First-principles data

Task: estimate the DFT (PBEsol) result for orthorhombic Ba<sub>2</sub>Sc<sub>2</sub>Ag<sub>2</sub>Te<sub>5</sub>Se (Amm2, no. 38).
Answer: ΔE<sub>f</sub> -1.21 eV/atom

Task: estimate the MS-PBEl result for tetragonal HfRu<sub>2</sub>P<sub>2</sub> (I4/mmm, no. 139).
Answer: ΔE<sub>f</sub> -0.78 eV/atom

Task: estimate the DFT-LDA result for HfMoS3Te (P3m1) (remark: doubtful: it includes the strain energy of another functional's geometry).
Answer: ΔE<sub>f</sub> -0.98 eV/atom

Q: What does HSE06 hybrid DFT give for tetragonal ZrTiGe<sub>2</sub>Te<sub>2</sub> (P4mm, no. 99)?
A: The ΔE<sub>f</sub> is -0.77 eV/atom.

Task: estimate the r2SCAN+rVV10 result for monoclinic Al<sub>4</sub>Si<sub>4</sub>Te<sub>3</sub>S (Pm, no. 6).
Answer: ΔE<sub>f</sub> -0.39 eV/atom

Task: estimate the MS-B86bl result for RhSn (P213) (remark: doubtful: it includes the strain energy of another functional's geometry).
Answer: ΔE<sub>f</sub> -0.52 eV/atom

Q: What does DFT (PBEsol) give for tetragonal Al<sub>2</sub>CO (P-4m2, no. 115)?
A: The ΔE<sub>f</sub> is -1.27 eV/atom.

Task: estimate the r2SCAN+rVV10 result for TiTaW2Mo4 (R-3m) (remark: doubtful: it includes the strain energy of another functional's geometry).
Answer: ΔE<sub>f</sub> -0.13 eV/atom

Task: estimate the PET-MAD-S 1.6 (machine-learned potential) result for trigonal Na<sub>2</sub>KAt<sub>3</sub> (P-3m1, no. 164).
Answer: ΔE<sub>f</sub> -1.43 eV/atom

Q: What does rev-vdW-DF2 give for cubic Rh<sub>6</sub>Al<sub>2</sub>B (Fm-3m, no. 225) (remark: doubtful: it includes the strain energy of another functional's geometry)?
A: The ΔE<sub>f</sub> is -0.50 eV/atom.

Task: estimate the DFT (PBEsol) result for tetragonal Ta<sub>2</sub>Ru (I4/mmm, no. 139).
Answer: ΔE<sub>f</sub> -0.27 eV/atom

Experiment gives KNO2 (orthorhombic) a formation enthalpy of -369.82 kJ/mol (298.15 K).
Q: What does PBEsol+D3 give for orthorhombic KNO<sub>2</sub> (Amm2, no. 38)?
A: The ΔE<sub>f</sub> is -1.05 eV/atom.

Task: estimate the r2SCAN+rVV10 result for tetragonal HfZrSi (P4/nmm, no. 129).
Answer: ΔE<sub>f</sub> -0.65 eV/atom

Task: estimate the DFT-LDA result for BaZn2Al2 (P4/mmm).
Answer: ΔE<sub>f</sub> -0.23 eV/atom

Task: estimate the vdW-DF-C09 result for hexagonal KLaPo<sub>2</sub> (P6<sub>3</sub>/mmc, no. 194).
Answer: ΔE<sub>f</sub> -1.25 eV/atom

Q: What does SCAN give for tetragonal SrAgZnSi<sub>2</sub> (I-4m2, no. 119)?
A: The ΔE<sub>f</sub> is -0.33 eV/atom.